Compound & Space group & Case & Theory & Result \\
\hline
TcLiN$_{2}$ & P6$_{3}$/mmc, #194 & temperature: 300 & Boltzmann equation in r²SCAN & average lattice thermal conductivity at room temperature from the Boltzmann transport equation with r2SCAN 55.57 W/(m K) \\
YBrF2 & R-3m & - & Boltzmann equation in r²SCAN+rVV10 & average lattice thermal conductivity at room temperature from the Boltzmann transport equation with r2SCAN 2.11 W/(m K); 300 K lattice thermal conductivity (LTC) in the lowest-κ direction from r2SCAN Boltzmann transport calculations 0.93 W/(m K); off-diagonal fraction κ$_{OD}$/κ$_{L}$ at room temperature (BTE, r2SCAN) 16 %; average frequency-normalised phonon broadening at room temperature from r2SCAN including dispersion interactions 4.8 %; lattice thermal conductivity anisotropy κ$_{max}$/κ$_{min}$ at room temperature (dispersion-corrected r2SCAN) 2.9 \\
BaP$_{3}$ & P2$_{1}$/c, #14 & - & Boltzmann equation in r²SCAN+rVV10 & average lattice thermal conductivity at room temperature from the Boltzmann transport equation with r2SCAN 1.84 W/(m K) \\
post-perovskite MgGeO3 & Cmcm & - & Boltzmann equation in r²SCAN & average lattice thermal conductivity at room temperature from the Boltzmann transport equation with r2SCAN 6.00 W/(m K) \\
Al$_{2}$MgAs$_{2}$Se$_{2}$S$_{2}$ & P$\bar{3}$m1, #164 & temperature: 300 & Boltzmann equation in r²SCAN+rVV10 & average lattice thermal conductivity at room temperature from the Boltzmann transport equation with r2SCAN 17.30 W/(m K); 300 K lattice thermal conductivity (LTC) in the lowest-κ direction from r2SCAN Boltzmann transport calculations 0.82 W/(m K); lattice thermal conductivity anisotropy κ$_{max}$/κ$_{min}$ at room temperature (dispersion-corrected r2SCAN) 31.0; average frequency-normalised phonon broadening at room temperature from r2SCAN including dispersion interactions 0.8 %; off-diagonal fraction κ$_{OD}$/κ$_{L}$ at room temperature (BTE, r2SCAN) 1 % \\
ThLaN$_{2}$Br & C2/m, #12 & - & Boltzmann equation in r²SCAN+rVV10 & average lattice thermal conductivity at room temperature from the Boltzmann transport equation with r2SCAN 6.98 W/(m K) \\
CeLi$_{8}$O$_{6}$ & R$\bar{3}$, #148 & - & Boltzmann equation in r²SCAN & average lattice thermal conductivity at room temperature from the Boltzmann transport equation with r2SCAN 3.17 W/(m K) \\
BeCdF$_{4}$ & I4$_{1}$/a, #88 & temperature: 300 & Boltzmann equation in r²SCAN & average lattice thermal conductivity at room temperature from the Boltzmann transport equation with r2SCAN 3.56 W/(m K) \\
ScCuBaS$_{3}$ & Cmcm, #63 & temperature: 300 & Boltzmann equation in r²SCAN+rVV10 & average lattice thermal conductivity at room temperature from the Boltzmann transport equation with r2SCAN 3.80 W/(m K); off-diagonal fraction κ$_{OD}$/κ$_{L}$ at room temperature (BTE, r2SCAN) 5 % \\
PdSeS & P2$_{1}$2$_{1}$2$_{1}$, #19 & temperature: 300 & Boltzmann equation in r²SCAN+rVV10 & average lattice thermal conductivity at room temperature from the Boltzmann transport equation with r2SCAN 12.80 W/(m K); 300 K lattice thermal conductivity (LTC) in the lowest-κ direction from r2SCAN Boltzmann transport calculations 2.08 W/(m K); off-diagonal fraction κ$_{OD}$/κ$_{L}$ at room temperature (BTE, r2SCAN) 1 % \\
α-dirhodium trioxide & - & temperature: 300 & Boltzmann equation in r²SCAN & average lattice thermal conductivity at room temperature from the Boltzmann transport equation with r2SCAN 66.23 W/(m K); lattice thermal conductivity along the least conductive direction at room temperature (r2SCAN) 65.70 W/(m K); r2SCAN Boltzmann-transport lattice thermal conductivity anisotropy (highest/lowest direction) at room temperature 1.02; mean phonon Γ/ω at room temperature (r2SCAN BTE) 0.4 %; off-diagonal fraction κ$_{OD}$/κ$_{L}$ at room temperature (BTE, r2SCAN) 0.0 % \\
Rh$_{2}$SrO$_{4}$ & Pmmn, #59 & temperature: 300, grain: 20 & Boltzmann equation in r²SCAN & average lattice thermal conductivity at room temperature from the Boltzmann transport equation with r2SCAN 23.27 W/(m K); 300 K lattice thermal conductivity (LTC) in the lowest-κ direction from r2SCAN Boltzmann transport calculations 8.23 W/(m K); r2SCAN Boltzmann-transport lattice thermal conductivity anisotropy (highest/lowest direction) at room temperature 4.47; mean phonon Γ/ω at room temperature (r2SCAN BTE) 0.7 %; off-diagonal fraction κ$_{OD}$/κ$_{L}$ at room temperature (BTE, r2SCAN) 1 %; r2SCAN κ$_{ph}$ at room temperature for a crystallite size of 20 nm 8.3 W/(m K) \\
delafossite RhCuO$_{2}$ & - & temperature: 300 & Boltzmann equation in r²SCAN & average lattice thermal conductivity at room temperature from the Boltzmann transport equation with r2SCAN 78.78 W/(m K); lattice thermal conductivity along the least conductive direction at room temperature (r2SCAN) 77.50 W/(m K); r2SCAN Boltzmann-transport lattice thermal conductivity anisotropy (highest/lowest direction) at room temperature 1.02; mean phonon Γ/ω at room temperature (r2SCAN BTE) 0.5 %; off-diagonal fraction κ$_{OD}$/κ$_{L}$ at room temperature (BTE, r2SCAN) 0.0 % \\
ThBe$_{2}$Se$_{4}$ & Cccm, #66 & temperature: 300, grain: 50 & Boltzmann equation in r²SCAN & average lattice thermal conductivity at room temperature from the Boltzmann transport equation with r2SCAN 4.43 W/(m K); r2SCAN κ$_{ph}$ at room temperature for a crystallite size of 50 nm 2.3 W/(m K) \\
ytterbium dibromide (YbBr$_{2}$) & Pbcn, #60 & - & Boltzmann equation in r²SCAN+rVV10 & average lattice thermal conductivity at room temperature from the Boltzmann transport equation with r2SCAN 0.82 W/(m K) \\
PtK$_{2}$Se$_{2}$ & Immm, #71 & temperature: 300 & Boltzmann equation in r²SCAN & average lattice thermal conductivity at room temperature from the Boltzmann transport equation with r2SCAN 2.79 W/(m K) \\